DFT results

Calculations on Na3AlP2 (Ibam) with DFT-HSE06 yield a formation energy from the elements of -0.6 eV/atom.
With PET-MAD-S 1.6 (machine-learned potential), we obtain for In$_2$SrBa$_2$AsP$_3$ (Cm) a formation energy from the elements of -1.0 eV/atom.
Calculations on TaKF$_6$ (R$\bar{3}$) with DFT-PBEsol yield a cell volume per atom of 24 Å3/atom.
Calculations on Bi$_4$Rh$_4$SeS$_3$ (R3) with DFT-HSE06 yield a ρ of 10.01 g cm⁻³, a ⟨d$_{NN}$⟩ of 2.519 Å, an a-axis lattice constant of 8.767 Å, a unit-cell edge length c of 10.64 Å, an avg. distance from Se to its 4 NNs of 2.554 Å and an avg. distance from S to its 4 NNs of 2.503 Å.
With MACE-MPA-0 (machine-learned potential), we obtain for ZrSrBaS$_4$ (P2$_1$/m) (remark: without LO-TO splitting) a highest Γ-point phonon frequency of 395 1/cm.
Calculations on BaSr3Cu4Sb4 (C2/m) with SevenNet-l3i5 (machine-learned potential) yield a bulk modulus B$_0$ of 46 GPa.
Calculations on Cd$_2$CaK$_2$Te$_4$ (C2/m) with DFT-r2SCAN yield a lowest ω$_{opt}$(Γ) (< 0 if imaginary) of 41.38 1/cm, an average ε$_∞$ of 5.432 and a static refractive index n(0) averaged over directions of 2.331.
Calculations on CoPt$_2$Ni (P4/mmm) with EAM (force field) yield a cell volume per atom of 13 Å3/atom.
With PET-OMat-S+D3(BJ) (machine-learned potential), we obtain for In3AlAs4 (R3m) (+1.6% uniaxial strain along [11-20]) an energy difference ΔE with respect to the unstrained lattice of 1.493 meV/atom and a longitudinal stress in uniaxial tension (+) or compression (−) of 1.133 GPa.
Calculations on RbKAs2F8 (C2) with DFT-HSE06 yield a computed bandgap energy of 6.3 eV.
Calculations on Sr2ThCu2S5 (C2/m) with rev-vdW-DF2 yield a hole effective mass (harmonic mean over directions) of 0.680 m_0.
With AM05, we obtain for GaBiO$_3$ (Cm) (+2% biaxial strain in the (001) plane, other dimensions held) a computed bandgap energy of 2.2 eV.
With DFT-PBEsol, we obtain for BaCsAs (P4/nmm) (remark: without LO-TO splitting) a highest Γ-point phonon frequency of 118 1/cm.
Calculations on Ag$_2$Ti (P6/mmm) with DFT-PBEsol yield a cell volume per atom of 16 Å3/atom.
Calculations on GaAl$_2$In$_3$Sb$_6$ (P31m) with PBE0-1/3 yield a computed direct gap E$_g$,dir of 1.933 eV.
With PET-MAD-S 1.6+D3(BJ) (machine-learned potential), we obtain for LiNa$_2$Sb (P6$_3$/mmc) (remark: without LO-TO splitting) a highest Γ-point phonon frequency of 320 1/cm.
Calculations on AlIn$_3$P$_3$As (R3m) with HISS yield a computed direct gap E$_g$,dir of 2.075 eV.
Calculations on Al$_2$GaHf (I4/mmm) with DFT-HSE06 yield a bulk modulus B$_0$ of 113 GPa.
Calculations on LaBaNaI$_6$ (P3) with DFT-HSE06 yield a lowest ω$_{opt}$(Γ) (< 0 if imaginary) of 42.77 1/cm.
Calculations on SrPdSi3 (I4mm) with DFT-r2SCAN yield a formation energy from the elements of -0.5 eV/atom.
Calculations on LiLa2NbO6 (P21/c) (+1.5% shear strain between [001] and [010]) with PET-OMAD-S+D3(BJ) (machine-learned potential) yield an energy difference ΔE with respect to the unstrained lattice of 0.547 meV/atom and a shear stress component of 0.930 GPa.
Calculations on CdPdCaBa (R3m) with DFT-HSE06 yield a cell volume per atom of 33 Å3/atom.
With DFT (LDA), we obtain for Sn$_2$YMg (P4/mmm) (remark: without LO-TO splitting) a highest Γ-point phonon frequency of 214 1/cm.
With DFT-r2SCAN, we obtain for VWIr2 (Cmmm) a cell volume per atom of 14 Å3/atom.